Calculated properties

1. Y3Sc2InSb6 [P3m1]: PET-OMAD-S (machine-learned potential) lowest q = 0 optical phonon frequency ν$_{opt}$ (minus sign if imaginary) 38.18 cm-1
2. PdCo$_4$Fe$_5$ [P4/mmm, #123], -1% biaxial strain in the (001) plane: DFT-PBE (remark: doubtful: the k-mesh, or the interpolation on it, may be too coarse) density of electronic states g(E) within roughly 0.2 eV on either side of the Fermi level 0.715 states/eV per atom, spin polarization around the Fermi energy -56.59 %
3. Al$_5$Ga$_3$As$_8$ [P3m1, #156], P3m1 order with 12% unlike pairs: DFT-r2SCAN ρ 4.289 g/cm3, avg. NN distance r$_{NN}$ 2.454 Å, unit-cell edge length a 4.001 Å, cell length c 26.34 Å
4. In$_2$AuSb$_2$ [P$\bar{1}$, #2]: DFT-PBEsol heat of formation -0.06 eV per atom